Relaxed structures from a DFT study of SiMe2(NMe2)2 adsorbed on fluorinated bixbyite Y2O3(111), with 3.1 bridging F per nm²

They can include metastable forms and reference structures, such as a clean host or a free molecule. Learned potentials proposed many of the starting structures, and made any amorphous part.

A slab (C6F12H18N2O66SiY48), relaxed in r2SCAN+rVV10 with the first 43 atoms held:
153
Lattice="14.9658 0 0 -7.4829 12.9608 0 0 0 30" pbc="T T F"
F 4.047 0.017 5.001
F 12.923 3.493 5
F 5.474 9.456 5.006
F 0.049 6.609 5.212
F -1.782 9.61 5.212
F 1.732 9.696 5.212
O 3.622 6.319 5.573
O -3.82 6.661 5.574
O 0.197 12.935 5.573
O 10.936 0.109 5.799
O 9.258 3.16 5.781
O 2.113 3.43 5.799
O 5.593 3.358 5.781
O 7.597 6.435 5.781
O 9.4 9.412 5.8
Y -1.974 5.538 6.064
Y 3.67 8.479 6.064
Y -1.698 11.896 6.064
Y 3.773 2.04 6.223
Y 7.346 2.067 6.154
Y 11.31 2.242 6.223
Y 9.499 5.325 6.154
Y 5.602 5.561 6.154
Y 7.366 8.671 6.223
Y 0 8.637 6.348
Y 1.764 5.469 6.401
Y -3.626 8.694 6.401
Y 1.86 11.75 6.401
Y 0.272 2.369 6.498
Y -5.563 11.536 6.499
Y 5.291 12.004 6.497
O 1.866 0.789 6.745
O 13.347 1.215 6.743
O 7.237 10.947 6.746
O 5.519 0.789 7.097
O 11.52 4.381 7.097
O -0.263 4.499 7.071
O 5.409 7.783 7.095
O 3.713 10.479 7.072
O -3.451 10.934 7.072
O -1.658 7.551 7.281
O 1.77 7.746 7.28
O -0.112 10.617 7.281
O 7.584 2.32 8.292
O 5.715 5.233 8.289
O 9.168 5.407 8.294
O 3.653 2.409 8.449
O 11.048 1.952 8.453
O 7.751 8.59 8.454
O 2.027 5.139 8.613
O -4.04 8.628 8.615
O 2.012 12.136 8.62
O 0.254 2.15 8.724
O -5.747 11.665 8.72
O 5.487 12.099 8.724
Y 2.117 0.929 9.092
Y 13.101 1.363 9.09
Y 7.228 10.663 9.089
Y 5.643 1.323 9.184
Y 10.998 4.218 9.185
Y 5.816 7.411 9.182
Y 0.004 4.337 9.322
Y 7.487 4.319 9.344
Y -3.735 10.792 9.3
Y 3.721 10.787 9.326
Y 9.157 1.23 9.428
Y 3.979 4.408 9.414
Y 9.32 7.312 9.435
Y 1.862 7.251 9.515
Y -2.119 7.705 9.509
Y 0.272 10.934 9.519
O -0.264 6.504 9.9
O 1.978 9.463 9.907
O -1.718 9.933 9.88
O 4.029 0.004 9.99
O 12.951 3.478 9.987
O 5.475 9.473 9.986
O 3.933 6.656 10.137
O 7.227 0.056 10.154
O 11.294 6.227 10.155
O 5.801 3.213 10.357
O 9.287 3.412 10.365
O 7.374 6.335 10.366
O 13.193 0.877 11.326
O 1.648 1.078 11.324
O 7.599 10.988 11.323
O 9.586 0.874 11.5
O 3.452 4.206 11.484
O 9.42 7.862 11.52
O -4.013 10.638 11.539
O 0.278 4.184 11.583
O 3.705 11.095 11.593
O 1.646 7.326 11.857
O -1.912 7.866 11.863
O 0.286 10.671 11.875
Y -1.893 10.083 12.098
Y -1.748 3.153 12.182
Y -0.322 6.309 12.186
Y 2.175 9.479 12.176
Y 5.621 9.868 12.182
Y -3.865 12.888 12.192
Y 7.478 12.958 12.259
Y 7.621 0.006 12.385
Y 3.69 6.33 12.359
Y -3.814 6.611 12.375
Y 1.987 3.063 12.53
Y 9.381 3.081 12.513
Y 5.465 3.293 12.504
Y 7.612 6.584 12.514
Y 9.161 9.718 12.544
Y 11.295 0.172 12.553
O -2.171 5.18 12.739
O 4.088 8.474 12.722
O -1.906 12.209 12.777
O 7.382 2.215 12.869
O 9.365 5.291 12.89
O 5.72 5.453 12.876
O 3.822 1.942 13.052
O 11.37 2.324 13.065
O 7.273 8.688 13.07
F -0.045 2.025 13.407
F 5.745 11.902 13.411
F -5.701 11.985 13.403
F 2.303 4.98 13.719
F -4.137 8.619 13.672
F 1.959 12.446 13.738
H -0.409 10.334 14.156
H -2.504 7.688 14.733
H -1.915 9.604 14.835
H -2.381 5.928 14.909
H 2.505 6.726 14.898
N -0.523 6.901 14.948
H 3.76 7.976 14.944
N 1.798 8.725 14.97
C -0.87 9.86 15.03
H 3.269 10.231 14.967
H -0.442 4.8 15.052
C -1.979 6.886 15.245
C 2.782 7.686 15.332
H 1.639 10.836 15.258
H 1.088 5.581 15.443
C 2.319 10.013 15.47
C 0.013 5.661 15.556
Si 0.17 8.411 15.583
H -0.895 10.637 15.798
H -2.173 6.979 16.323
H 2.861 7.562 16.422
H 2.53 9.984 16.548
H -0.254 5.592 16.619
C 0.206 8.321 17.45
H 0.837 7.513 17.823
H -0.797 8.169 17.856
H 0.583 9.256 17.871

A slab (C6F12H18N2O66SiY48), relaxed in r2SCAN+rVV10 with the first 43 atoms held:
153
Lattice="14.9658 0 0 -7.4829 12.9608 0 0 0 30" pbc="T T F"
F 4.047 0.017 5.001
F 12.923 3.493 5
F 5.474 9.456 5.006
F 0.049 6.609 5.212
F -1.782 9.61 5.212
F 1.732 9.696 5.212
O 3.622 6.319 5.573
O -3.82 6.661 5.574
O 0.197 12.935 5.573
O 10.936 0.109 5.799
O 9.258 3.16 5.781
O 2.113 3.43 5.799
O 5.593 3.358 5.781
O 7.597 6.435 5.781
O 9.4 9.412 5.8
Y -1.974 5.538 6.064
Y 3.67 8.479 6.064
Y -1.698 11.896 6.064
Y 3.773 2.04 6.223
Y 7.346 2.067 6.154
Y 11.31 2.242 6.223
Y 9.499 5.325 6.154
Y 5.602 5.561 6.154
Y 7.366 8.671 6.223
Y 0 8.637 6.348
Y 1.764 5.469 6.401
Y -3.626 8.694 6.401
Y 1.86 11.75 6.401
Y 0.272 2.369 6.498
Y -5.563 11.536 6.499
Y 5.291 12.004 6.497
O 1.866 0.789 6.745
O 13.347 1.215 6.743
O 7.237 10.947 6.746
O 5.519 0.789 7.097
O 11.52 4.381 7.097
O -0.263 4.499 7.071
O 5.409 7.783 7.095
O 3.713 10.479 7.072
O -3.451 10.934 7.072
O -1.658 7.551 7.281
O 1.77 7.746 7.28
O -0.112 10.617 7.281
O 7.576 2.324 8.296
O 5.696 5.233 8.3
O 9.166 5.411 8.298
O 11.038 1.951 8.455
O 3.653 2.424 8.465
O 7.758 8.587 8.459
O 2.041 5.141 8.616
O -4.035 8.621 8.62
O 2.003 12.146 8.618
O 0.25 2.139 8.716
O -5.745 11.667 8.718
O 5.491 12.103 8.721
Y 2.121 0.932 9.091
Y 13.095 1.365 9.09
Y 7.232 10.661 9.087
Y 5.634 1.335 9.186
Y 10.989 4.215 9.186
Y 5.812 7.41 9.191
Y 0.002 4.322 9.288
Y 7.479 4.323 9.342
Y -3.736 10.792 9.3
Y 3.72 10.796 9.315
Y 9.145 1.231 9.44
Y 3.974 4.431 9.476
Y 1.894 7.267 9.515
Y 9.328 7.311 9.452
Y -2.108 7.697 9.51
Y 0.258 10.938 9.516
O -0.239 6.487 9.877
O 1.973 9.489 9.887
O -1.73 9.927 9.886
O 4.033 0.007 9.999
O 12.933 3.483 9.985
O 5.478 9.476 9.983
O 7.213 0.062 10.168
O 11.31 6.218 10.174
O 3.943 6.669 10.181
O 5.79 3.222 10.375
O 9.273 3.411 10.369
O 7.38 6.336 10.37
O 13.198 0.885 11.32
O 1.656 1.086 11.322
O 7.614 10.978 11.323
O 9.568 0.87 11.518
O 0.264 4.116 11.497
O 9.436 7.853 11.545
O -4.021 10.644 11.533
O 3.45 4.254 11.579
O 3.727 11.119 11.565
O 1.656 7.384 11.825
O -1.848 7.836 11.844
O 0.252 10.668 11.861
Y -0.236 6.238 12.103
Y -1.914 10.05 12.103
Y -1.756 3.164 12.188
Y 2.167 9.537 12.165
Y 5.623 9.88 12.172
Y -3.857 12.891 12.205
Y -7.48 12.959 12.246
Y -3.759 6.604 12.402
Y 0.128 12.941 12.397
Y 11.307 0.178 12.538
Y 1.952 3.063 12.526
Y 9.365 3.077 12.516
Y 5.457 3.302 12.521
Y 3.647 6.388 12.483
Y 7.63 6.577 12.513
Y 9.178 9.712 12.553
O 4.071 8.526 12.742
O -2.089 5.207 12.815
O -1.915 12.173 12.822
O 7.369 2.199 12.89
O 9.385 5.288 12.89
O 5.724 5.456 12.9
O 3.8 1.954 13.073
O 11.36 2.333 13.05
O 7.272 8.686 13.088
F -0.054 2.023 13.398
F 5.765 11.92 13.393
F -5.696 11.988 13.402
F 1.822 5.12 13.561
F -4.01 8.64 13.615
F 2.015 12.321 13.696
H -0.365 8.03 14.094
H 0.971 6.866 14.422
H -0.037 10.4 14.593
H 3.681 10.699 14.676
H 5.594 7.736 14.795
C 0.485 7.786 14.752
N 1.443 8.897 14.752
H 5.077 9.757 15.205
H 5.529 6.056 15.314
N 3.655 7.007 15.273
C 0.751 10.088 15.288
H 1.437 10.928 15.38
C 5.12 7.05 15.496
C 4.057 10.039 15.461
H 3.514 4.939 15.639
H 0.052 7.611 15.747
Si 2.929 8.571 15.692
H 2.037 5.822 15.988
C 3.122 5.873 16.051
H 0.283 9.882 16.259
H 4.101 10.631 16.379
H 5.371 7.345 16.527
H 3.415 5.925 17.107
C 2.45 8.501 17.504
H 1.657 7.785 17.725
H 2.125 9.482 17.856
H 3.318 8.217 18.107

A slab (C6F12H18N2O66SiY48), relaxed in r2SCAN+rVV10 with the first 43 atoms held:
153
Lattice="14.9658 0 0 -7.4829 12.9608 0 0 0 30" pbc="T T F"
F 4.047 0.017 5.001
F 12.923 3.493 5
F 5.474 9.456 5.006
F 0.049 6.609 5.212
F -1.782 9.61 5.212
F 1.732 9.696 5.212
O 3.622 6.319 5.573
O -3.82 6.661 5.574
O 0.197 12.935 5.573
O 10.936 0.109 5.799
O 9.258 3.16 5.781
O 2.113 3.43 5.799
O 5.593 3.358 5.781
O 7.597 6.435 5.781
O 9.4 9.412 5.8
Y -1.974 5.538 6.064
Y 3.67 8.479 6.064
Y -1.698 11.896 6.064
Y 3.773 2.04 6.223
Y 7.346 2.067 6.154
Y 11.31 2.242 6.223
Y 9.499 5.325 6.154
Y 5.602 5.561 6.154
Y 7.366 8.671 6.223
Y 0 8.637 6.348
Y 1.764 5.469 6.401
Y -3.626 8.694 6.401
Y 1.86 11.75 6.401
Y 0.272 2.369 6.498
Y -5.563 11.536 6.499
Y 5.291 12.004 6.497
O 1.866 0.789 6.745
O 13.347 1.215 6.743
O 7.237 10.947 6.746
O 5.519 0.789 7.097
O 11.52 4.381 7.097
O -0.263 4.499 7.071
O 5.409 7.783 7.095
O 3.713 10.479 7.072
O -3.451 10.934 7.072
O -1.658 7.551 7.281
O 1.77 7.746 7.28
O -0.112 10.617 7.281
O 7.583 2.313 8.3
O 5.694 5.229 8.298
O 9.162 5.396 8.296
O 11.038 1.947 8.464
O 3.647 2.422 8.46
O 7.755 8.58 8.454
O 2.032 5.152 8.619
O -4.04 8.619 8.618
O 2.007 12.155 8.617
O 0.249 2.146 8.717
O -5.747 11.661 8.722
O 5.502 12.103 8.716
Y 2.115 0.929 9.087
Y 13.096 1.366 9.09
Y 7.233 10.655 9.091
Y 5.64 1.325 9.192
Y 10.99 4.208 9.185
Y 5.819 7.406 9.185
Y 0.002 4.324 9.299
Y 7.48 4.312 9.342
Y -3.729 10.78 9.316
Y 3.735 10.798 9.289
Y 9.324 7.301 9.44
Y 9.138 1.222 9.476
Y 3.967 4.419 9.452
Y 1.868 7.283 9.51
Y -2.122 7.71 9.516
Y 0.24 10.964 9.516
O -0.251 6.495 9.885
O 1.982 9.506 9.877
O -1.724 9.921 9.888
O 4.017 0.002 9.983
O 12.94 3.485 9.998
O 5.48 9.455 9.986
O 7.216 0.077 10.182
O 11.303 6.212 10.168
O 3.923 6.682 10.174
O 5.786 3.22 10.371
O 9.277 3.4 10.375
O 7.373 6.322 10.369
O 13.195 0.887 11.321
O 1.648 1.101 11.323
O 7.598 10.983 11.322
O 0.273 4.152 11.532
O 3.444 4.242 11.545
O 9.426 7.847 11.518
O 3.783 11.127 11.498
O 9.554 0.857 11.579
O -4.013 10.625 11.565
O 1.618 7.438 11.844
O 0.258 10.699 11.826
O -1.884 7.84 11.86
Y -0.266 6.274 12.102
Y 2.196 9.632 12.103
Y 14.963 0 12.246
Y -1.755 3.171 12.203
Y 5.617 9.854 12.188
Y -1.862 10.065 12.165
Y -3.889 12.886 12.172
Y 3.641 6.4 12.402
Y -3.79 6.597 12.397
Y 11.334 0.155 12.526
Y 9.375 3.071 12.521
Y 5.452 3.316 12.512
Y 7.616 6.568 12.516
Y 9.155 9.699 12.538
Y 0.124 12.922 12.483
Y 1.963 3.088 12.553
O -1.94 12.22 12.74
O -2.105 5.211 12.821
O 4.015 8.544 12.816
O 7.376 2.226 12.901
O 9.375 5.279 12.89
O 5.69 5.48 12.891
O 3.804 1.95 13.087
O 11.371 2.31 13.073
O 7.263 8.667 13.051
F -0.053 2.03 13.402
F 5.755 11.899 13.399
F -5.725 11.989 13.393
F 2 5.164 13.614
F 2.134 11.981 13.564
F -4.194 8.542 13.696
H 0.724 8.63 14.103
H 1.058 10.372 14.427
H -1.489 7.724 14.592
H -3.619 10.786 14.669
H 5.444 0.964 14.79
C 0.506 9.49 14.758
N -0.936 9.76 14.753
H -3.523 12.458 15.227
H 6.924 1.763 15.304
C -1.62 8.563 15.287
N -0.426 12.626 15.272
H -2.691 8.731 15.373
C 6.276 0.906 15.491
C -3.244 11.432 15.466
H 8.91 0.596 15.633
Si -1.406 11.207 15.693
H 0.872 9.208 15.755
H 1.417 11.837 15.988
C 0.822 12.745 16.048
H -1.211 8.262 16.259
H -3.777 11.151 16.378
H 5.895 0.977 16.521
H 8.112 0.015 17.104
C -1.097 10.832 17.505
H -0.076 10.515 17.723
H -1.773 10.051 17.86
H -1.294 11.723 18.108

A slab (C6F12H18N2O66SiY48), relaxed in r2SCAN+rVV10 with the first 43 atoms held:
153
Lattice="14.9658 0 0 -7.4829 12.9608 0 0 0 30" pbc="T T F"
F 4.047 0.017 5.001
F 12.923 3.493 5
F 5.474 9.456 5.006
F 0.049 6.609 5.212
F -1.782 9.61 5.212
F 1.732 9.696 5.212
O 3.622 6.319 5.573
O -3.82 6.661 5.574
O 0.197 12.935 5.573
O 10.936 0.109 5.799
O 9.258 3.16 5.781
O 2.113 3.43 5.799
O 5.593 3.358 5.781
O 7.597 6.435 5.781
O 9.4 9.412 5.8
Y -1.974 5.538 6.064
Y 3.67 8.479 6.064
Y -1.698 11.896 6.064
Y 3.773 2.04 6.223
Y 7.346 2.067 6.154
Y 11.31 2.242 6.223
Y 9.499 5.325 6.154
Y 5.602 5.561 6.154
Y 7.366 8.671 6.223
Y 0 8.637 6.348
Y 1.764 5.469 6.401
Y -3.626 8.694 6.401
Y 1.86 11.75 6.401
Y 0.272 2.369 6.498
Y -5.563 11.536 6.499
Y 5.291 12.004 6.497
O 1.866 0.789 6.745
O 13.347 1.215 6.743
O 7.237 10.947 6.746
O 5.519 0.789 7.097
O 11.52 4.381 7.097
O -0.263 4.499 7.071
O 5.409 7.783 7.095
O 3.713 10.479 7.072
O -3.451 10.934 7.072
O -1.658 7.551 7.281
O 1.77 7.746 7.28
O -0.112 10.617 7.281
O 7.585 2.31 8.295
O 5.708 5.229 8.289
O 9.162 5.39 8.289
O 7.746 8.59 8.45
O 11.05 1.949 8.458
O 3.653 2.409 8.452
O 2.025 5.142 8.617
O -4.043 8.627 8.612
O 2.007 12.14 8.617
O 0.253 2.155 8.728
O -5.745 11.66 8.725
O 5.494 12.104 8.721
Y 2.116 0.926 9.092
Y 13.104 1.368 9.098
Y 7.228 10.661 9.092
Y 5.641 1.321 9.185
Y 10.993 4.212 9.184
Y 5.815 7.41 9.181
Y 0 4.341 9.33
Y 7.483 4.312 9.342
Y -3.723 10.782 9.318
Y 3.731 10.801 9.301
Y 9.156 1.226 9.439
Y 3.976 4.409 9.42
Y 9.315 7.305 9.414
Y 1.858 7.249 9.511
Y -2.126 7.711 9.514
Y 0.243 10.934 9.513
O -0.265 6.511 9.901
O 1.982 9.477 9.877
O -1.721 9.924 9.898
O 4.027 0.001 9.99
O 12.948 3.487 10.004
O 5.471 9.465 9.995
O 11.287 6.217 10.146
O 3.93 6.67 10.147
O 7.226 0.053 10.162
O 5.798 3.208 10.361
O 9.282 3.401 10.367
O 7.369 6.325 10.352
O 13.194 0.89 11.333
O 1.648 1.086 11.325
O 7.585 10.997 11.322
O 9.579 0.867 11.522
O 3.448 4.216 11.486
O 9.397 7.862 11.482
O 3.728 11.113 11.544
O 0.274 4.207 11.601
O -4.001 10.63 11.569
O 1.639 7.365 11.85
O -1.943 7.852 11.851
O 0.273 10.655 11.868
Y 2.189 9.54 12.081
Y -1.753 3.178 12.206
Y -0.331 6.344 12.186
Y 5.605 9.861 12.198
Y -1.884 10.056 12.195
Y -3.866 12.887 12.185
Y 14.96 0.006 12.261
Y 3.692 6.355 12.371
Y 11.13 6.603 12.365
Y 0.148 12.943 12.386
Y 1.991 3.075 12.535
Y 9.373 3.073 12.516
Y 5.464 3.292 12.509
Y 7.609 6.58 12.499
Y 9.137 9.713 12.511
Y 11.307 0.166 12.556
O -2.171 5.207 12.806
O 4.033 8.508 12.8
O -1.906 12.224 12.784
O 7.379 2.196 12.884
O 9.351 5.28 12.874
O 5.718 5.458 12.858
O 7.255 8.679 13.05
O 3.819 1.943 13.053
O 11.366 2.32 13.072
F -0.046 2.036 13.41
F 5.743 11.902 13.405
F -5.705 11.982 13.402
F 2.373 4.993 13.743
F -4.265 8.525 13.654
F 2.011 12.248 13.68
H 2.014 6.982 14.648
H 1.426 8.65 14.742
H 0.492 10.371 14.662
H -0.716 11.638 14.816
H -2.91 6.379 14.896
N -0.073 7.145 14.871
N -1.532 9.715 14.917
H 0.695 5.185 14.96
H -2.876 11.333 14.951
H -1.077 5.28 15.074
C 1.294 7.639 15.128
C -0.417 10.654 15.184
H -3.627 9.757 15.281
C -0.142 5.746 15.379
C -2.752 10.373 15.46
C -2.866 7.077 15.735
Si -1.324 8.115 15.689
H -3.786 7.654 15.763
H 1.531 7.665 16.2
H -0.198 10.751 16.254
H -0.049 5.696 16.473
H -2.655 10.58 16.535
H -2.819 6.46 16.637
C -0.8 8.401 17.466
H 0.114 8.984 17.588
H -0.649 7.444 17.971
H -1.595 8.92 18.008

A slab (C6F12H18N2O66SiY48), relaxed in r2SCAN+rVV10 with the first 43 atoms held:
153
Lattice="14.9658 0 0 -7.4829 12.9608 0 0 0 30" pbc="T T F"
F 4.047 0.017 5.001
F 12.923 3.493 5
F 5.474 9.456 5.006
F 0.049 6.609 5.212
F -1.782 9.61 5.212
F 1.732 9.696 5.212
O 3.622 6.319 5.573
O -3.82 6.661 5.574
O 0.197 12.935 5.573
O 10.936 0.109 5.799
O 9.258 3.16 5.781
O 2.113 3.43 5.799
O 5.593 3.358 5.781
O 7.597 6.435 5.781
O 9.4 9.412 5.8
Y -1.974 5.538 6.064
Y 3.67 8.479 6.064
Y -1.698 11.896 6.064
Y 3.773 2.04 6.223
Y 7.346 2.067 6.154
Y 11.31 2.242 6.223
Y 9.499 5.325 6.154
Y 5.602 5.561 6.154
Y 7.366 8.671 6.223
Y 0 8.637 6.348
Y 1.764 5.469 6.401
Y -3.626 8.694 6.401
Y 1.86 11.75 6.401
Y 0.272 2.369 6.498
Y -5.563 11.536 6.499
Y 5.291 12.004 6.497
O 1.866 0.789 6.745
O 13.347 1.215 6.743
O 7.237 10.947 6.746
O 5.519 0.789 7.097
O 11.52 4.381 7.097
O -0.263 4.499 7.071
O 5.409 7.783 7.095
O 3.713 10.479 7.072
O -3.451 10.934 7.072
O -1.658 7.551 7.281
O 1.77 7.746 7.28
O -0.112 10.617 7.281
O 7.574 2.322 8.298
O 5.692 5.233 8.3
O 9.16 5.408 8.297
O 11.035 1.946 8.455
O 3.651 2.423 8.468
O 7.757 8.583 8.459
O 2.034 5.144 8.62
O -4.034 8.615 8.622
O 2.001 12.152 8.612
O 0.251 2.144 8.719
O -5.743 11.661 8.717
O 5.501 12.105 8.715
Y 2.118 0.926 9.086
Y 13.098 1.366 9.091
Y 7.236 10.657 9.087
Y 5.63 1.338 9.189
Y 10.981 4.209 9.183
Y 5.806 7.409 9.192
Y -0.014 4.34 9.302
Y 7.475 4.322 9.345
Y -3.735 10.78 9.301
Y 3.735 10.809 9.292
Y 9.142 1.232 9.447
Y 9.326 7.308 9.45
Y 3.97 4.435 9.473
Y 1.872 7.264 9.518
Y -2.095 7.679 9.529
Y 0.249 10.948 9.502
O -0.231 6.491 9.914
O 1.981 9.502 9.856
O -1.726 9.915 9.884
O 4.033 0 9.998
O 12.921 3.477 9.983
O 5.478 9.475 9.977
O 7.208 0.061 10.17
O 11.306 6.21 10.171
O 3.929 6.677 10.184
O 5.789 3.227 10.382
O 9.269 3.407 10.372
O 7.366 6.33 10.379
O 13.193 0.88 11.328
O 1.645 1.065 11.313
O 7.612 10.976 11.325
O 9.559 0.867 11.53
O 0.237 4.104 11.499
O 9.433 7.846 11.539
O -4.014 10.627 11.538
O 3.749 11.139 11.525
O 3.456 4.257 11.573
O 1.647 7.434 11.843
O 0.255 10.663 11.847
O -1.855 7.827 11.871
Y 2.196 9.588 12.072
Y -1.903 10.036 12.099
Y -1.766 3.159 12.18
Y -0.206 6.238 12.229
Y 5.634 9.872 12.171
Y -3.853 12.877 12.203
Y 7.477 12.949 12.254
Y -3.772 6.592 12.392
Y 0.122 12.935 12.406
Y 1.944 3.041 12.478
Y 9.357 3.072 12.521
Y 5.446 3.316 12.529
Y 3.615 6.4 12.482
Y 7.613 6.572 12.525
Y 11.296 0.169 12.551
Y 9.179 9.699 12.556
O -2.112 5.192 12.832
O 4.052 8.553 12.752
O -1.915 12.159 12.826
O 7.358 2.198 12.894
O 9.37 5.281 12.893
O 5.694 5.479 12.957
O 3.798 1.948 13.057
O 11.351 2.321 13.063
O 7.274 8.681 13.074
F -0.05 2.019 13.403
F 5.746 11.895 13.405
F -5.696 11.98 13.401
F 1.762 5.094 13.45
F -4.06 8.597 13.649
F 2.002 12.235 13.663
H 0.923 9.538 14.258
H 2.657 9.611 14.702
H -1.952 7.329 14.767
H -0.887 8.737 14.791
N 0.092 6.848 14.959
C 1.659 9.324 15.039
H -1.193 5.181 15.061
H 4.295 8.526 15.127
N 3.128 6.748 15.198
C -1.052 7.747 15.221
H 0.507 4.804 15.347
H 4.216 4.954 15.343
H 5.205 7.041 15.268
C -0.275 5.533 15.539
H 2.475 4.761 15.584
Si 1.599 7.545 15.627
C 4.302 7.554 15.61
C 3.322 5.408 15.785
H 1.402 10.013 15.847
H -1.253 7.876 16.294
H -0.45 5.603 16.62
H 4.364 7.664 16.701
H 3.485 5.462 16.87
C 1.458 7.524 17.494
H 0.541 8.011 17.833
H 1.466 6.514 17.908
H 2.294 8.068 17.941
